{"compound": "AlB2-type scandium diboride", "system": "antimony-for-scandium substitution, sublattice concentration 1/8", "method": "r2SCAN+SOC", "energy of substitution [eV]": 5.72}
{"compound": "trigonal Mg2SeI2", "space_group": "P-3m1", "system": "sheet, 1 ML", "method": "r2SCAN+D3(BJ)", "ionisation energy [eV]": 6.44}
{"compound": "AlBiO3", "system": "(001) film, approximately 10 Å thick, indexed in the ordered unit cell, with La on the outermost Bi sites", "method": "HISS+SOC", "E_vac − E_CBM [eV]": 2.42}
{"compound": "tetragonal NbLa2O5", "space_group": "I4/m", "system": "neutral fluorine interstitial, 32-atom supercell", "method": "HSE06 hybrid DFT", "remark": "doubtful", "theoretical largest energy gap near the Fermi level [eV]": 1.689}
{"compound": "rhombohedral NbTiC", "space_group": "R-3m", "system": "neutral missing niobium atom, 24-site supercell, all Δμ = 0 relative to the elemental phases", "method": "DFT (PBEsol)", "E_form [eV]": 4.50}
{"compound": "rhombohedral Pt4Zr3", "space_group": "R-3", "system": "cobalt-for-platinum substitution (site 1 of 3), sublattice concentration 1/16", "method": "AM05", "remark": "doubtful: it includes the strain energy of another functional's geometry", "energy of substitution [eV]": 1.15}
{"compound": "trigonal RuMo3C2N2", "space_group": "P-3m1", "system": "tin-for-molybdenum substitution (next to 3 C and 3 N), sublattice concentration 1/12", "method": "r2SCAN meta-GGA", "DOS near EF (about ±0.4 eV) [states/eV per atom]": 0.563}
{"compound": "tetragonal NbNaKOF5(100)", "space_group": "P4/nmm", "system": "thickness t = 11.9 Å", "method": "DFT (PBEsol)", "ionisation energy [eV]": 7.98}
{"compound": "rhombohedral Bi2YLa", "space_group": "R-3m", "method": "PET-OMat-S (machine-learned potential)", "remark": "without LO-TO splitting", "top zone-centre optical mode [cm-1]": 149}
{"compound": "cubic Ni5Ti", "space_group": "F-43m", "method": "r2SCAN+rVV10", "DOS near EF (about ±0.4 eV) [states/eV per atom]": 1.166}
{"compound": "tetragonal Ir2DySi2(100)", "space_group": "I4/mmm", "system": "thickness t = 8.1 Å", "method": "DFT (PBEsol)", "average nearest-neighbor distance [Å]": 2.493, "film thickness measured between the outermost atomic centers [Å]": 6.366, "minimum interatomic distance [Å]": 2.336}
{"compound": "monoclinic Ta5C2N3", "space_group": "Cm", "method": "r2SCAN meta-GGA", "DOS near EF (about ±0.4 eV) [states/eV per atom]": 0.450}
{"compound": "Sr6AgIn", "space_group": "C2/m", "system": "neutral In interstitial, 32-atom cell", "method": "r2SCAN meta-GGA", "DOS near EF (about ±0.4 eV) [states/eV per atom]": 0.881}
{"compound": "tetragonal Au2EuGe2(100)", "space_group": "I4/mmm", "system": "thickness t = 4.4 Å", "method": "HSE06 hybrid DFT", "DOS near EF (about ±0.2 eV) [states/eV per atom]": 0.410, "spin polarization ratio near the Fermi energy [%]": 5.78, "largest on-site spin moment [μB]": 7.023}
{"compound": "tetragonal protactinium(IV) chloride (PaCl4)", "space_group": "I4_1/amd", "system": "(001) surface, thickness t = 11.2 Å", "method": "HISS", "largest on-site spin moment [μB]": 0.916}
{"compound": "trigonal ZnCdS2", "space_group": "P3m1", "method": "DFT (PBEsol)", "theoretical band-gap energy [eV]": 1.32}